We ran transition-state theory on rev-vdW-DF2//r²SCAN+rVV10 on the reaction HfCl4 → HfCl3* + Cl* at a full inhibitor layer of pentanenitrile (bound by BuCN → C5H8N* + ½ H2; 2.5 per nm²), less one molecule per cell, on bare Ru(0001) surface (1.57 nm² supercell, gas pressure 10 Pa) (remark: not checked against measurements; other bonds change too; the product can fall back, so it assumes a further step that takes 1 s; with estimated vibrations) and found that its log10 of the net rate per site in s⁻¹, ignoring competing reactions (150 °C) is -1.6, its log10 of the net rate per site in s⁻¹, ignoring competing reactions (250 °C) is -1.2 and its log10 of the net rate per site in s⁻¹, ignoring competing reactions (350 °C) is -0.9. When the gas-phase dissociative electron attachment e⁻ + GeH2(iBu) → GeH(iBu) + H⁻ is calculated with PBE0-D3(BJ)//ωB97X-D3(BJ) (remark: not checked against measurements), the thermochemical threshold energy at 0 K is 1.80 eV. We ran HISS on Nb on Si's site in beta-Si3N4 [P63/m] (net spin 1 μB at charge 0 and 2 μB at charge -1) (remark: such values missed their lab check) and found that its emission width at 0 K (electron capture at charge 0) is 0.54 eV and its emission width at 0 K (hole capture at charge -1) is 0.54 eV. When intact Zn–O bond near the amorphous HfO2/amorphous InGa3Zn2O8 interface (0.2 Å into the amorphous InGa3Zn2O8 from interface 2, total charge 0, reaction: Zn-O + H2 → Zn-H + H-O) is calculated with HSE (remark: one path at one site in one model; not checked against measurements), the forward barrier is 0.12 eV, the reverse barrier is 0.83 eV and the reaction energy (final less initial state) is -0.70 eV. We ran harmonic transition-state theory on RPBE//rev-vdW-DF2 on CCHCHCCCHCC(ads) → CCHCHCCCHC(ads) + C(ads) on Ir(211) and found that its log10 of the forward rate constant in s⁻¹ (200 °C) is -0.6, its log10 of the forward rate constant in s⁻¹ (300 °C) is 1.9, its log10 of the forward rate constant in s⁻¹ (400 °C) is 3.6 and its log10 of the backward rate constant in s⁻¹ (300 °C, per site at unit coverages) is 1.4. When polar Pca2₁ Hf0.5Zr0.5O2 with anion-site N at 3.12% and charge-compensating O vacancies at 1.56% of the O sites (zero stress, single Hf16Zr16O61N2 SQS, single domain, axis 1 ∥ long axis, axis 3 ∥ P (fluorite reference)) is calculated with GGA-PBEsol (remark: not checked against measurements), the piezoelectric constant d33 is -1.4 pm/V, the piezoelectric constant d31 is -1.9 pm/V, the piezoelectric constant d32 is -2.4 pm/V, the piezoelectric constant d15 is -2.1 pm/V, the piezoelectric constant d24 is 8.6 pm/V and the piezoelectric constant d33,f of a clamped film (along c) is -2.85 pm/V. When lanthanum palladium silicide (LaPd2Si2) [I4/mmm, #139] (no grain boundaries, completely diffuse surface scattering, orientation average) is calculated with r²SCAN with spin–orbit coupling + a Boltzmann size-effect model (remark: not checked against measurements; its bulk resistivity comes from a calculation that missed its lab check), the thin-film resistivity at 295 K (5 nm thick) is 34.5 μΩ cm, the thin-film resistivity at 295 K (10 nm thick) is 27.6 μΩ cm, the thin-film resistivity at 295 K (20 nm thick) is 24.0 μΩ cm and the thin-film resistivity at 295 K (50 nm thick) is 21.9 μΩ cm. When gaseous ScH(NHMe)2 (name: hydridobis(methylamido)scandium) is calculated with ωB97M-V//ωB97X-D3(BJ), the change in the cation's energy on relaxing from the neutral's geometry (the cation is rearranged) is -2.24 eV. When the gas-phase reaction Cu(nacnac)(PEt3) → Cu(nacnac) + PEt3 (nacnac: N,N'-dimethyl-2,4-pentanediiminato) is calculated with PBE0-D3(BJ), the Cu-P distance to the leaving ligand in the reactant is 2.140 Å, the total Wiberg-Mayer bond order to the leaving ligand is 0.50, the relaxed force constant of the bond that breaks is 160 N/m, the Bader charge on the leaving ligand in the reactant is 0.16 e and the electronic dissociation energy to unrelaxed fragments is 196 kJ/mol. When cubic perovskite BaNbO3 [Pm-3m] (r2SCAN structure) is calculated with HSE06 + Boltzmann transport with a constant mean free path (remark: the same calculation in r2SCAN missed its lab check), the ordinary weak-field Hall coefficient at 295 K (negative if electron-like) is -3.23 ×10⁻¹⁰ m³/C. When the gas-phase reaction Rh(allyl)(cod) → Rh(allyl) + cod (cod: 1,5-cyclooctadiene) is calculated with a collision-limit estimate on PBE0-D3(BJ) (remark: not checked against measurements), the log10 of an upper bound on the high-pressure rate constant in s⁻¹ (200 °C) is -12.2, the log10 of an upper bound on the high-pressure rate constant in s⁻¹ (300 °C) is -6.6 and the log10 of an upper bound on the high-pressure rate constant in s⁻¹ (400 °C) is -2.7. We ran PBE0-D3(BJ)//ωB97X-D3(BJ) on the gas-phase ion-pair formation e⁻ + AlMe2(OSiMe3) → AlMe(OSiMe3)⁺ (rearranged) + CH3⁻ + e⁻ (remark: not checked against measurements) and found that its thermochemical threshold energy at 0 K is 9.61 eV.